When an N atom (bonded to 2 C and Si) of intact adsorbed SiH(NMe2)3 on bare α-Al2O3(0001) (coverage 0.73 per nm²) is calculated with r²SCAN+rVV10, the shortest bond length N-C is 1.44 Å, the longest bond length N-C is 1.46 Å, the bond length N-Si is 1.70 Å and the height above the adsorbate-free surface's top heavy atom is 3.2 Å. When an N atom (in a molecule with no bond to the surface; bonded to 2 C; accepting an H bond from O) of intact adsorbed 1,2,4-triazole on α-cristobalite SiO$_{2}$(101) surface with 4.9 single silanol groups per nm² (θ = 0.61 nm⁻²) is calculated with r²SCAN+rVV10, the shortest bond length N-C is 1.33 Å, the longest bond length N-C is 1.36 Å, the hydrogen-bond length from H to its acceptor (accepted from O) is 1.77 Å and the height above the adsorbate-free surface's top heavy atom is 1.4 Å. We ran r²SCAN+rVV10 on an N atom (bonded to 2 C and Hf; one of 2 alike) of intact adsorbed Hf(NEtMe)4 on bare monoclinic HfO2(-111) (coverage 0.76 per nm²) and found that its shortest bond length N-C is 1.45 Å, its longest bond length N-C is 1.46 Å, its bond length N-Hf is 2.09 Å and its height above the adsorbate-free surface's top heavy atom is 2.7 Å. We ran r²SCAN+rVV10 on an N atom (bonded to 2 C and Si, and to Ru of the surface) of intact adsorbed SiMe3(NEt2) on pristine Ru(0001) (θ = 0.99 nm⁻²) and found that its shortest bond length N-C is 1.48 Å, its longest bond length N-C is 1.49 Å, its bond length N-Si is 1.82 Å, its bond length N-Ru (to the surface) is 2.51 Å and its height above the adsorbate-free surface's top heavy atom is 2.6 Å. When an N atom (bonded to 2 C, and to 2 Mo of the surface) of intact adsorbed imidazole on half-monolayer (2×1) phase of O in triply coordinated sites on Mo(110) (θ = 0.89 nm⁻²) is calculated with r²SCAN+rVV10 (remark: at best metastable, as a reacted form is lower), the shortest bond length N-C is 1.34 Å, the longest bond length N-C is 1.39 Å, the shortest bond length N-Mo (to the surface) is 2.30 Å, the longest bond length N-Mo (to the surface) is 2.50 Å and the height above the adsorbate-free surface's top heavy atom is 1.0 Å. We ran r²SCAN+rVV10 on an N atom (in C2H6N; bonded to 2 C, and to Ga of the surface) of reacted ZrCp(NMe2)3 (split into C9H17N2Zr (on O and Zn) and C2H6N (on Ga)) on bare a-InGaZnO$_{4}$ surface (θ = 0.86 nm⁻²) (remark: one small patch, and a learned potential made the glass; other products may be lower) and found that its shortest bond length N-C is 1.45 Å, its longest bond length N-C is 1.46 Å, its bond length N-Ga (to the surface) is 1.86 Å and its height above the adsorbate-free surface's top heavy atom is -0.2 Å. When an N atom (bonded to 2 C and Zr, and to Si of the surface) of intact adsorbed Zr(NMe2)4 on a-Si$_{3}$N$_{4}$ with 4.3 NH$_{2}$ sites and 4.3 NH sites per nm² of surface (θ = 0.86 nm⁻²) is calculated with r²SCAN+rVV10 (remark: one small patch, and a learned potential made the glass; the surface is metastable, as it has a lower form; partly dissociated, with a bond stretched by over 18%; a bond of the surface opens), the shortest bond length N-C is 1.47 Å, the longest bond length N-C is 1.48 Å, the bond length N-Zr is 2.45 Å, the bond length N-Si (to the surface) is 1.82 Å and the height above the adsorbate-free surface's top heavy atom is 0.4 Å.